Calculated properties

PBEsol+D3(BJ) run on Cs2Li3Br5 [C2/m], (010) surface, 6.5 Å film finished: CBM depth below vacuum = 1.72 eV
r2SCAN run on Tl2Hg3Se4 [C2/c], In substituting for Tl, 1 in 8 finished: energy of substitution = 0.27 eV